Computed values

| formula | system | theory | remark | transition level above valence band of In0.5Ga0.5As (+2/+1) [eV] |
|---|---|---|---|---|
| regular As–As bond with an extra Cl near the interface of As-terminated In0.5Ga0.5As(001) capped by Al2O3 | 1.2 Å below the upper Al2O3/As-terminated In0.5Ga0.5As(001) interface (interface 1), in the In0.5Ga0.5As | HSE06 | one site in one model; one charge is only metastable; includes a wider rearrangement of the stack; this method missed its lab check | -0.26 |